| Formula | Symmetry | Case | Theory | Remark | Energy relative to the Cm ordering with 33% unlike pairs [meV/atom] |
|---|---|---|---|---|---|
| monoclinic In$_{3}$NAsSb | Cm, monoclinic | ordered, space group Cm, 67% unlike pairs | HSE06 hybrid DFT | doubtful: it includes the strain energy of another functional's geometry | -72.18 |
| SiSbTe3 | Cm, No. 8 | - | OFR2 | doubtful: it includes the strain energy of another functional's geometry | -0.013 |